| Formula | Symmetry | System | Method | Remark | Result |
|---|---|---|---|---|---|
| MnNbSe5 | P21/m | - | r2SCAN meta-GGA | the magnetic order is undecided | largest atomic moment 3.64 μB; magnetisation 0.00 T; size of the spin polarisation at Fermi level 0.00 %; lead of parallel spins over the best other order -2 meV per magnetic atom |
| IrB | P-6m2 | (11-21) surface | DFT (PBEsol) | - | surface energy 2.19 J/m2 |
| monoclinic ordered AgGa$_{0.5}$Al$_{0.5}$O$_2$ | P2/m, No. 10 | - | HSE06 hybrid DFT | - | calculated least direct gap 2.43 eV; calculated band gap with spin-orbit coupling 2.39 eV |
| K8Pb3ZnCl16 | C2/m | - | r2SCAN+rVV10 | - | density 3.16 g/cm³; energy above competing phases 30 meV/atom; cohesive energy 3.33 eV/atom |